Simulation summary

We ran MACE-MPA-0 (machine-learned potential) on CuNiS2 [P-6m2] and found that its formation energy per atom is -0.20 eV per atom.

We ran PET-MAD-S 1.6 (machine-learned potential) on Au2CdSnTe4 [I-42m] (at 1 GPa) and found that its average volume per atom is 32.6 Å³ per atom.

We ran PBEsol on ordered In0.8Ga0.2P [Imm2] and found that its average volume per atom is 24.2 Å³ per atom.

When CsLuC2O6 [C2/c] (at 10 GPa) is calculated with PBE+D3(BJ), the conduction-band effective mass is 1.45 m0.